{"formula": "Sn3SSeTe", "sg": "P3m1", "xc": "SevenNet-l3i5 (machine-learned potential)", "K0 [GPa]": 34}
{"formula": "OsSe2", "sg": "Pnnm", "xc": "DFT-PBE", "K0 [GPa]": 130}
{"formula": "FeAuGa2", "sg": "P4/mmm", "xc": "DFT-PBEsol", "K0 [GPa]": 150}
{"formula": "MgCaCl4", "sg": "P2/m", "xc": "PBE+D3(BJ)", "K0 [GPa]": 21}
{"formula": "CrFe3O6", "sg": "R3", "xc": "CHGNet 0.3.0 (machine-learned potential)", "K0 [GPa]": 135}
{"formula": "B3 TiN", "measured": "TiN (rock-salt, Fm-3m): bulk modulus 318 GPa", "xc": "PET-OMat-S (machine-learned potential)", "K0 [GPa]": 198}
{"formula": "ScInO3", "sg": "R-3", "xc": "SevenNet-0 (machine-learned potential)", "K0 [GPa]": 160}
{"formula": "Lu2In2AlGaN6", "sg": "Pm", "xc": "MACE-MPA-0+D3(BJ) (machine-learned potential)", "K0 [GPa]": 205}
{"formula": "ZnSnO3", "sg": "R32", "xc": "SevenNet-l3i5 (machine-learned potential)", "K0 [GPa]": 151}
{"formula": "GeSnSe4", "sg": "Imma", "xc": "MACE-MPA-0 (machine-learned potential)", "K0 [GPa]": 33}
{"formula": "NbO", "sg": "Pm-3m", "xc": "MACE-MPA-0 (machine-learned potential)", "K0 [GPa]": 246}
{"formula": "PbSi5N8", "sg": "Pm", "xc": "PET-OMAD-S (machine-learned potential)", "K0 [GPa]": 165}
{"formula": "fluorite-type SrCl2", "measured": "bulk modulus 37.88 GPa (fluorite, single crystal, 300 K, adiabatic, resonance)", "xc": "DFT-PBEsol", "K0 [GPa]": 38}
{"formula": "LiAl3", "sg": "I4/mmm", "xc": "DFT-PBE", "K0 [GPa]": 62}
{"formula": "Mg", "sg": "Fm-3m", "measured": "Mg (P63/mmc): bulk modulus 35.4 GPa (isothermal)", "xc": "DFT-PBEsol", "K0 [GPa]": 37}
{"formula": "InScN2", "sg": "P4/mmm", "xc": "MACE-MPA-0 (machine-learned potential)", "K0 [GPa]": 181}
{"formula": "Ga2TeSe", "sg": "P-6m2", "xc": "PET-OMat-S+D3(BJ) (machine-learned potential)", "K0 [GPa]": 29}
{"formula": "FeCo2PdNi4", "sg": "P-4m2", "xc": "MACE-MPA-0 (machine-learned potential)", "K0 [GPa]": 195}
{"formula": "TaRuCoAl", "sg": "P4mm", "xc": "PET-OMat-S (machine-learned potential)", "K0 [GPa]": 200}
{"formula": "zinc-blende SiGe", "sg": "F-43m", "xc": "GFN1-xTB (tight binding)", "K0 [GPa]": 76}
{"formula": "B2 RuAl", "sg": "Pm-3m", "measured": "bulk modulus 208 GPa", "xc": "DFT-PBEsol", "K0 [GPa]": 220}
{"formula": "MnFePd3Ni3", "sg": "Amm2", "xc": "PET-OMat-S (machine-learned potential)", "K0 [GPa]": 158}
{"formula": "W7Co", "sg": "C2/m", "xc": "SevenNet-0 (machine-learned potential)", "remark": "not the ground state", "K0 [GPa]": 302}
{"formula": "Mg2ZrHfS6", "sg": "R3", "xc": "PET-OMat-S (machine-learned potential)", "K0 [GPa]": 72}
{"formula": "PtNi2RuAl2", "sg": "P4mm", "xc": "PET-OMat-S (machine-learned potential)", "K0 [GPa]": 189}
{"formula": "In2Ga2PSb3", "sg": "R3m", "xc": "PET-OMAD-S (machine-learned potential)", "K0 [GPa]": 47}
{"formula": "B2 RuV", "sg": "Pm-3m", "xc": "DFT-PBE", "K0 [GPa]": 251}
{"formula": "TaSnSi8C10", "sg": "R3m", "xc": "PET-MAD-S 1.6 (machine-learned potential)", "K0 [GPa]": 200}
{"formula": "CdGa2O4", "sg": "R3m", "xc": "GFN1-xTB (tight binding)", "remark": "doubtful: the cell is unstable against strain in DFT", "K0 [GPa]": 52}
{"formula": "Y5GaN6", "sg": "P-6m2", "xc": "MACE-MPA-0+D3(BJ) (machine-learned potential)", "K0 [GPa]": 117}
{"formula": "LiPb2ReO6", "sg": "Fm-3m", "xc": "DFT-PBE", "K0 [GPa]": 94}
{"formula": "alpha-GaN", "measured": "bulk modulus 180 GPa", "xc": "DFT (LDA)", "K0 [GPa]": 199}